Computed values

trigonal Cd₃SeTe₂ [P3m1]; DFT (PBEsol) (remark: without LO-TO splitting); highest phonon wavenumber at q = 0 (without LO–TO splitting): 181 1/cm